DFT results

Crystal & Space group & System & Functional & Remark & Result \\
\hline
Cs5AuO2S & P4/mmm & - & DFT-PBEsol & doubtful & reciprocal of the direction-averaged inverse hole effective mass 1.671 m₀ \\
YZrCu2 & Amm2 & - & PET-MAD-S 1.6 (machine-learned potential) & - & lowest zone-center optical phonon frequency (negative if imaginary) 124.8 cm^-1 \\
LuSbO4 & I41/a & in the unit cell of LaSbO4 & DFT-r2SCAN & - & lowest zone-center optical phonon frequency (negative if imaginary) 57.38 cm^-1 \\
Sn5Si2C & P3m1 & - & DFT-PBEsol & - & lowest zone-center optical phonon frequency (negative if imaginary) 30.43 cm^-1 \\